Calculated properties

According to optB88-vdW//rev-vdW-DF2, opening of the adsorbed cyclo[CCCHCHCH] ring into CCHCHCHC* on Si-terminated TaSi2(10-12) (remark: not checked against measurements; the surface itself rearranges) has a reaction energy with each species adsorbed separately of -0.02 eV.
According to r²SCAN, a Ga atom (bonded to 4 O at 1.84 to 1.97 Å) in amorphous 2:1:2 indium-gallium-zinc oxide (quenched, defect-free, sample ID 3) (remark: such values missed their lab check; a learned potential made the glass) has a ⁷¹Ga quadrupole coupling C_Q (eQV_zz/h) of 27.8 MHz and an EFG asymmetry parameter η of 0.47.
According to RPBE on r2SCAN+rVV10 geometries, a shorted capacitor of monoclinic (P21/c) Hf0.5Zr0.5O2 (001) between Mo(110) electrodes (8 cation planes thick, ordered alloy, clamped to the polar phase's lattice, twofold axis a along the polar phase's long axis, bcc Mo strained to fit the film, abrupt single-domain model) (remark: not checked against measurements) has an E − E_polar for the same capacitor stack of -64 meV per formula unit and a part of the energy relative to the polar capacitor that comes from the two interfaces and the field of 0.09 J/m².
At the r2SCAN+rVV10 level, a free-standing (010) film of 8 cation layers cut from polar orthorhombic (Pca21) HfO2 (polar axis c, with 2 H2O taken up on each face per 26 Å² cell) (remark: not checked against measurements) shows an effective coordination number in cation layer 1 from the surface, averaged over both faces of 6.8, an effective coordination number in cation layer 2 from the surface, averaged over both faces of 6.8, an effective coordination number in cation layer 3 from the surface, averaged over both faces of 6.8 and an effective coordination number in cation layer 4 from the surface, averaged over both faces of 6.8.
At the r2SCAN+rVV10 level, rocksalt-structured Ga0.75Sc0.25N with substitutional Y at a cation fraction of 16.7% (fully relaxed Ga28Sc12Y8N48 supercell, one special quasi-random structure) shows a volume per cation of 21.89 Å³.
According to r2SCAN+rVV10, wurtzite ZnO with Mg on 50% of the cation sites ((0001) film at -1% biaxial strain, one quasi-random Zn24Mg24O48 cell) (remark: not checked against measurements) has a piezoelectrically stiffened longitudinal sound velocity along the c axis of 7.34 km/s.
At the scalar-relativistic r2SCAN level, an isolated pair of neutral O and La atoms (lowest electronic state found, classical scattering by the repulsive part of the potential, by centre-of-mass energy) (remark: not checked against measurements) shows a momentum-transfer cross section at 100 eV of 2.98 Å², a momentum-transfer cross section at 300 eV of 1.89 Å² and a momentum-transfer cross section at 1000 eV of 0.931 Å².
At the DD-PBE0 on HSE06 geometries level, a V_{O}-V_{O} pair in α-quartz germanium oxide (P3_121, #152) (+1 charge state, S = 1/2, symmetry close to C1) (remark: this charge is never the stable one) shows a total germanium spin population of 0.71 electrons and a total oxygen spin population of 0.29 electrons.
At the CCSD(T)//ωB97X-D3(BJ) level, the reaction ScCl3(CO)(g) + e⁻ → ScCl3⁻(g) + CO(g) (remark: not checked against measurements) shows a minimum energy thermochemically required for the reaction at 0 K of -1.02 eV.
At the ωB97M-V/SMD//B3LYP-D4 level, Si-Sn bond oxidation in an aqueous medium with H2O2 as the oxidizing agent (SiGeSn represented by a Si(OH)3-SnH3 cluster) (stepwise oxidation mechanism, 3 additional explicit waters, etchant concentration 1 mol/L) (remark: this method missed its lab check; the change with temperature is unreliable) shows a free energy of activation ΔG_act (80 °C, max. rise from reactants or any prior minimum) of 81.9 kJ/mol and a log10 of the per-bond transition state theory rate in s⁻¹ at 80 °C in 1 M etchant of 0.8.
At the PBE0-D3(BJ)//ωB97X-D3(BJ) level, Br atom loss from gaseous BBr3(CO) to form BBr2(CO) (remark: not checked against measurements) shows a BDE at 0 K of 2.63 eV.
According to r2SCAN+rVV10, one N2 molecule in amorphous Al2SiO5 (at one cell's bottleneck, in a ring of 3 Al, 3 Si and 6 O atoms, centred 1.59 Å from the nearest atom of the undisturbed glass, closest contact N to O 2.37 Å) (remark: a learned potential made the glass; bonds of the glass change) has a jump length across the barrier of 5.9 Å, a maximum net host-atom displacement Δr_max for the jump of 0.5 Å, a saddle-point energy of that single hop relative to its higher-energy endpoint (lower-precision settings) of 1.47 eV and a single-hop migration barrier from the deeper site (coarser settings) of 2.69 eV.
At the HSE06 level, the point defect Ga_{i} in alpha-gallium(III) nitride (charge +2, spin 1/2, about C3v symmetry, nucleus: Ga with 3 N at 1.94 to 1.95 Å and 6 Ga at 2.43 to 2.51 Å, part of the defect and with the most spin) (remark: the isotropic part lacks core polarization) shows a ⁶⁹Ga principal hyperfine coupling constant (smallest in magnitude) of 3892 MHz, an intermediate-magnitude principal value of the ⁶⁹Ga hyperfine tensor of 3892 MHz and a ⁶⁹Ga principal hyperfine coupling constant (largest in magnitude) of 4126 MHz.
According to TASK on r2SCAN geometries, bulk ZnO (P63mc) in which molybdenum occupies 2.78% of the zinc positions (impurity density 1.2×10²¹ cm⁻³) (without spin-orbit coupling, r2SCAN cell size and shape kept as before doping, periodically spaced neutral dopants, local point group 3m) (remark: not checked against measurements; the Fermi level is uncertain; dopant states pin the Fermi level, so the carrier count is an estimate) has a Fermi energy measured from the bottom of the conduction band of 1.450 eV.
According to r2SCAN+rVV10, a freestanding (100)-oriented tetragonal ZrO2 (P42/nmc) thin film with a thickness of 8 cation layers (indexed with a = 3.6 Å, b = 3.6 Å, c = 5.2 Å, 1 × (3 O → 2 N) per face per 37 Å² cell) (remark: not checked against measurements; it may have no barrier to the lower form; only metastable; the k-mesh can miss a band edge) has an average ionization potential of the two surfaces of 5.67 eV, an E_vac − E_CBM averaged over both faces of 2.02 eV and a calculated band gap E_g (counting any surface states) of 3.64 eV.
According to HSE06+rVV10 on r2SCAN+rVV10 geometries, Pd adatom on a free-standing 1H-MoSe2 monolayer with a V_Se2 column vacancy (top and bottom Se of the same column missing) (remark: not checked against measurements) has a through-sheet diffusion barrier from where the atom lands of 2.55 eV.
At the LDA on r2SCAN+rVV10 geometries level, a freestanding (101)-oriented tetragonal HfO2 (P42/nmc) thin film with a thickness of 6 cation layers (3.6 × 3.6 × 5.2 Å cell setting, bare surfaces, 1 Hf replaced by Ba in the topmost cation layer and 1 O removed from the slab per 45 Å² cell) (remark: the same calculation in r2SCAN+rVV10 missed its lab check; the doped film is only metastable; includes the doped film's leaving its phase with the dopants in the middle) shows a segregation energy from the film's middle (negative if favorable) of -2.281 eV per Ba.
According to HSE06 on r2SCAN geometries, an In atom (bonded to 5 O; 2.65 Å from the defect) at an O vacancy holding two H (charge +2; as one H on metal and a hydroxyl; the missing O was bonded to 3 In; nearest metals In at 2.1 Å, In at 2.1 Å, In at 2.3 Å, In at 3.4 Å and In at 3.6 Å) in In-Zn-O in the amorphous phase (In:Zn at. ratio 5:1) (remark: such values missed their lab check, which had only other elements; a learned potential made the glass; includes a lasting rearrangement of the glass) has a C_Q(¹¹⁵In) of 269 MHz.
According to r2SCAN on r2SCAN+rVV10 geometries, a C atom (in C2H6N; bonded to 3 H and N; one of 2 alike) of reacted Ta(NMe2)5 (split into C8H24N4Ta (on Co and Si) and C2H6N (on Si)) on CoSi2(111) without adsorbates, its outer trilayer consisting of one Co plane between two Si planes (0.91 nm⁻² coverage) (remark: other products may be lower) has a C Bader charge (ground state) of 0.35 e, a Bader charge on C in the core-hole state, including the charge of the hole of -0.77 e, a number of electrons gained by the adsorbate on core-hole formation from Bader analysis, which overestimates the charge transfer of 0.51 and a range of initial-state C 1s core-level shifts among like atoms (max − min) of 0.08 eV.
According to HSE06 on r2SCAN geometries, a Ga atom (bonded to 4 O; 2.87 Å from the defect) at an O vacancy (charge +2; the missing O was bonded to 1 Ga and 2 Zn; nearest metals Zn at 2.0 Å, Zn at 2.0 Å, Ga at 2.6 Å, Ga at 2.9 Å and In at 3.7 Å) in amorphous-phase InGaZnO4 (remark: such values missed their lab check; a learned potential made the glass; includes a lasting rearrangement of the glass) has a ⁷¹Ga quadrupole coupling C_Q (eQV_zz/h) of -26.7 MHz.
According to scalar-relativistic MP2, an isolated pair of neutral Cl and Bi atoms (lowest electronic state found, classical scattering by the repulsive part of the potential, by centre-of-mass energy) (remark: not checked against measurements) has a momentum-transfer cross section at 100 eV of 4.84 Å², a momentum-transfer cross section at 300 eV of 2.93 Å², a momentum-transfer cross section at 1000 eV of 1.55 Å² and a momentum-transfer cross section at 3000 eV of 0.788 Å².
According to transition-state theory on r2SCAN+rVV10, the reaction Hf(NMe2)4 → Hf(NMe2)3* + NMe2* (Hf(NMe2)4 = tetrakis(dimethylamido)hafnium) at a full inhibitor layer of pivalic acid (bound by tBuCOOH → C5H9O2* + ½ H2; 3.8 per nm²), less one molecule per cell, on bare Ru(0001) surface (at a gas pressure of 10 Pa, in a 1.57 nm² simulation cell) (remark: not checked against measurements; from a constrained structure, not a true saddle; the inhibitors move aside, over an unknown barrier; with estimated vibrations) has a log10(ν / s⁻¹) of the reaction out of the adsorbed state at 250 °C of 8.6 and a log10[k(250 °C)/s⁻¹] for the adsorbed precursor state reacting of -23.0.
At the r2SCAN+rVV10 level, the etch step (*Si)GeF3 + *Si-F → *Si + *Si + GeF4(g) (GeF4 leaving, with a neighbour's F; once the site has reacted with 2 F2; Ge in place of the reacting Si atom) on Si(100)-(2×1):F with one F on each dimer atom (lateral cell area of 1.18 nm²) (remark: this method missed its lab check on desorption) shows a reaction energy to the separated products of 2.53 eV and an energy change on desorption of the gaseous product of 0.53 eV.
According to r²SCAN, substitutional Cr on the Au site at the (111) intrinsic stacking fault in Au (gold) (Fm-3m, #225) has a Q_Bader(Cr), site nearest the fault plane of 1.02 e, a d_min(Cr–X) at the site nearest the fault plane, X = any neighboring atom of 2.885 Å, a QTAIM charge of Cr at a site remote from the fault of 1.03 e, a shortest interatomic distance to Cr at a site far from the fault of 2.885 Å and a relaxation volume at a bulk-like site far from the fault plane of -1.8 Å³.